Within DFT (r2SCAN), Y4Co4Al [C2/m] is found to have a net spin moment of 0.00 μB/atom.
Within DFT (r2SCAN), Ni4IrCu3 [P2/c] is found to have a net spin moment of 0.38 μB/atom.
Within DFT (r2SCAN), NaTlIrF6 [P-31c] is found to have a net spin moment of 0.11 μB/atom.
Within DFT (r2SCAN), CsNa2HgF6 [C2/m] is found to have a net spin moment of 0.00 μB/atom.
Within DFT (r2SCAN), CaCrMnC2 [I-4m2] is found to have a net spin moment of 0.00 μB/atom.
Na2Mn2PaTe6 [C2/m] was studied in r2SCAN+rVV10, where its net spin moment equals 0.82 μB/atom.
RbNiScF6 [Imma] was studied in r2SCAN+U, where its net spin moment equals 0.00 μB/atom.
Ba4Rh3O10 [P21/c] was studied in DFT (r2SCAN), where its net spin moment equals 0.18 μB/atom.